| compound | space group | case | theory | remark | result |
|---|---|---|---|---|---|
| ScNiGe | P-62m | - | PBEsol | - | c33 224.8 GPa; c44 92.66 GPa; Poisson's ratio ν_H in the Hill approximation 0.266; v_L (polycrystal) 6.035 km/s; polycrystalline shear wave velocity 3.408 km/s; Θ_D (elastic) 457.9 K |
| ScPtNi2 | P4/mmm | at 10 GPa | HSE06 | - | density of states N(E) averaged over approximately E_F ± 0.2 eV 0.206 states/eV per atom; spin polarization near E_F -54.02 %; maximum local spin moment 0.521 Bohr magnetons |
| Ge2ScY | Pm | - | SevenNet-0 (machine-learned potential) | - | average volume per atom 21.2 Å3/atom |
| BaCd2Cs2Se4 | C2/m | uniaxial strain ε = +1.2% along [100] | LDA | - | calculated minimum direct energy gap 1.216 eV |
| BiBr5IInK2 | P1 | - | DD-r²SCANH+SOC | - | calculated minimum direct energy gap 1.413 eV |
| RuNiIr | I4mm | on the lattice of RuNiCu | rev-vdW-DF2 | - | density of states N(E) averaged over approximately E_F ± 0.2 eV 1.279 states/eV per atom; mean magnitude of the group velocity on the Fermi surface 3.860 10⁵ m/s |
| HgSe2TeZn2 | Cm | shear strain of +0.75% between the [100] and [010] directions | PBEsol | - | lowest optical-branch frequency at the BZ center (negative for an imaginary mode) 21.26 cm^-1 |
| Au3BLa | Pm-3m | - | PET-OMAD-S (machine-learned potential) | - | average volume per atom 18.6 Å3/atom |
| LiNaTe | F-43m | - | PBEsol | - | c44 9.49 GPa; Poisson's ratio ν_H in the Hill approximation 0.303; v_L (polycrystal) 3.417 km/s; polycrystalline shear wave velocity 1.816 km/s; Θ_D (elastic) 200.3 K |
| Be2CdZnSe4 | P3m1 | - | AM05 | - | direction-averaged hole mass m_h (harmonic mean) 0.410 m_e |
| Ba2HgIn | Fm-3m | - | r²SCAN | - | crystal density 6.503 g/cc; mean NN distance 3.658 Å; unit-cell edge length a 8.447 Å; average nearest-neighbor distance at the 8-coordinate Hg site 3.658 Å |
| Cd2Te3Zn | P3m1 | - | HSE06 | without LO-TO splitting | highest phonon wavenumber at q = 0 (without LO–TO splitting) 178 cm^-1 |
| ordered In0.25Ga0.5Al0.25Sb | P3m1 | - | PBEsol | - | arithmetic mean of the Voigt and Reuss shear moduli 25.47 GPa; VRH Young's modulus 64.98 GPa; c11 84.64 GPa; c12 33.63 GPa; c13 24.45 GPa; c33 100.7 GPa |
| F6MoSr | I4/m | uniaxial strain ε = +1% along [110] | r²SCAN | doubtful: the run may have ended in a false, metastable or unconverged electronic or spin state | density of states N(E) averaged over approximately E_F ± 0.2 eV 0.717 states/eV per atom; spin polarization near E_F 100 % |
| ordered Hf0.75Ti0.25N | Pmmm | - | PBEsol | - | density of states N(E) averaged over approximately E_F ± 0.2 eV 0.345 states/eV per atom |
| BaFeO6S | P312 | - | SevenNet-l3i5 (machine-learned potential) | - | lowest optical-branch frequency at the BZ center (negative for an imaginary mode) 92.96 cm^-1 |